Simulation summary

| Formula | System | Theory | Remark | Binding energy (positive if bound) relative to interstitial F 4.8 Å into the Al0.25Ga0.75N (Fermi level at the VBM of Al0.25Ga0.75N) [eV] | Binding energy (positive if bound) relative to interstitial F 4.8 Å into the Al0.25Ga0.75N (Fermi level at mid-gap of Al0.25Ga0.75N) [eV] |
|---|---|---|---|---|---|
| •N≡Ga2Al dangling bond with an added F, near the interface of SiO₂ on polar-face Al₀.₂₅Ga₀.₇₅N | d = 1.1 Å into Al₀.₂₅Ga₀.₇₅N, interface 2: N-polar Al₀.₂₅Ga₀.₇₅N(0001̄)/SiO₂ | HSE06 | one site in one model; the site was built around H, so may be tight; a lower structure may be missing; not checked against measurements | 3.20 | 1.23 |